Relaxed structures from a DFT study of Al on Ga's site next to Sc on Ga's site in GaN (P63mc)

They can include metastable forms, forms that only their symmetry keeps from distorting, and reference structures, such as a clean host or a free molecule. Many lattices were held, and may come from another functional. Learned potentials proposed many of the starting structures, and made any amorphous part.

A supercell with the defect (1 Al, 76 Ga, 78 N and 1 Sc atoms), relaxed in r2SCAN:
156
Lattice="11.1438 -2.7574 5.1846 -1.592 -8.2721 10.3692 6.3679 -5.5148 -10.3692" pbc="T T T"
N 7.971 -6.46 -8.417
Ga 6.366 -7.357 -7.777
N 6.369 -7.355 -5.822
N 9.556 -7.354 -5.823
N 12.742 -7.353 -5.823
N 4.778 -4.596 -5.834
Ga 6.364 -9.193 -5.176
Ga 4.776 -6.434 -5.187
Ga 7.962 -6.436 -5.188
Ga 11.147 -6.434 -5.185
N 6.363 -9.194 -3.219
N 9.552 -9.193 -3.234
N 12.734 -9.193 -3.231
N 15.907 -9.216 -3.232
N 4.778 -6.432 -3.236
N 7.962 -6.435 -3.235
N 11.142 -6.435 -3.232
N 3.186 -3.676 -3.234
N 6.364 -3.685 -3.219
Ga 4.776 -10.117 -2.565
Ga 7.964 -10.112 -2.598
Ga 11.143 -10.111 -2.593
Ga 14.32 -10.121 -2.589
Ga 9.551 -7.356 -2.594
Ga 12.734 -7.354 -2.595
Ga 15.914 -7.381 -2.608
Ga 6.369 -7.349 -2.599
Ga 4.772 -4.597 -2.588
Ga 7.956 -4.598 -2.587
N 6.335 -12.852 -0.634
N 4.777 -10.163 -0.584
N 7.972 -10.115 -0.649
N 11.148 -10.111 -0.641
N 14.328 -10.115 -0.636
N 9.552 -7.353 -0.64
N 12.737 -7.353 -0.641
N 3.187 -7.349 -0.647
N 6.368 -7.348 -0.648
N 4.774 -4.596 -0.635
N 7.96 -4.595 -0.636
N 11.14 -4.596 -0.639
N 3.181 -1.837 -0.637
Al 4.776 -11.985 -0.022
Ga 7.948 -11.95 -0.003
Ga 14.329 -11.952 0.009
Ga 11.141 -11.948 0
Ga 6.391 -9.185 -0.018
Ga 9.559 -9.191 -0.001
Ga 12.738 -9.191 -0.001
Ga 4.776 -6.435 0.001
Ga 7.961 -6.433 0.001
Ga 11.145 -6.435 -0.001
Ga 14.329 -6.434 -0.005
Ga 3.182 -3.677 0.002
Ga 6.367 -3.677 0
Ga 9.551 -3.675 0.003
Ga 1.59 -0.915 -0.001
N 4.776 -12.07 1.855
N 3.082 -9.133 1.919
N 6.47 -9.134 1.919
N 9.554 -14.707 1.953
N 14.333 -11.953 1.966
N 7.958 -11.948 1.953
N 11.143 -11.949 1.952
N 9.581 -9.188 1.952
N 12.744 -9.19 1.951
N 1.575 -6.412 1.953
N 4.777 -6.438 1.956
N 7.977 -6.412 1.952
N 11.149 -6.431 1.952
N 3.186 -3.684 1.955
N 6.369 -3.676 1.954
N 9.557 -3.669 1.955
Sc 4.776 -10.121 2.541
Ga 6.37 -12.897 2.578
Ga 9.551 -12.868 2.589
Ga 12.731 -12.871 2.588
Ga 7.996 -10.103 2.59
Ga 11.158 -10.111 2.593
Ga 14.332 -10.108 2.587
Ga 12.739 -7.352 2.591
Ga 3.159 -7.327 2.591
Ga 6.393 -7.328 2.592
Ga 9.559 -7.349 2.591
Ga 1.584 -4.584 2.597
Ga 4.778 -4.598 2.592
Ga 7.967 -4.583 2.594
Ga 11.145 -4.593 2.593
Ga 3.192 -1.848 2.593
Ga 6.369 -1.838 2.592
N 6.364 -12.87 4.536
N 9.548 -12.869 4.543
N 12.724 -12.872 4.536
N 1.587 -10.108 4.545
N 7.964 -10.109 4.545
N 11.147 -10.111 4.547
N 3.181 -7.35 4.546
N 6.371 -7.35 4.547
N 9.553 -7.352 4.545
N 12.736 -7.351 4.544
N 4.778 -4.596 4.546
N 7.963 -4.59 4.546
N 11.144 -4.596 4.546
N 14.361 -15.608 4.551
N 4.776 -10.112 4.615
N 1.589 -4.593 4.551
Ga 12.745 -14.708 5.182
Ga 4.775 -11.959 5.202
Ga 7.956 -11.95 5.18
Ga 11.137 -11.95 5.184
Ga 14.306 -11.944 5.167
Ga 3.177 -9.187 5.2
Ga 6.376 -9.187 5.202
Ga 9.555 -9.19 5.187
Ga 12.736 -9.188 5.185
Ga 1.588 -6.433 5.186
Ga 4.776 -6.435 5.185
Ga 7.963 -6.43 5.186
Ga 11.144 -6.434 5.185
Ga 3.186 -3.677 5.183
Ga 6.369 -3.677 5.186
Ga 9.555 -3.671 5.185
N 12.735 -14.705 7.137
N 7.948 -11.948 7.134
N 11.113 -11.946 7.136
N 9.547 -9.19 7.139
N 1.59 -6.435 7.138
N 4.774 -6.436 7.14
N 7.955 -6.44 7.139
N 11.137 -6.433 7.137
N 3.177 -9.188 7.15
N 6.371 -9.19 7.151
Ga 9.534 -12.869 7.777
Ga 12.698 -12.86 7.774
Ga 1.59 -10.111 7.78
Ga 4.774 -10.111 7.773
Ga 7.96 -10.112 7.78
Ga 11.137 -10.108 7.775
Ga 0 -7.353 7.78
Ga 3.182 -7.351 7.782
Ga 6.366 -7.353 7.784
Ga 9.548 -7.352 7.778
N 4.775 -10.111 9.729
N 7.961 -10.11 9.733
N 11.142 -10.11 9.73
N 3.178 -7.352 9.734
N 6.367 -7.352 9.738
N 9.551 -7.353 9.732
Ga 11.139 -11.948 10.371
Ga 3.183 -9.192 10.369
Ga 6.367 -9.193 10.369
Ga 9.551 -9.19 10.373
N 11.143 -11.948 12.324
N 6.369 -9.194 12.322
N 9.554 -9.188 12.326
Ga 7.961 -10.107 12.965
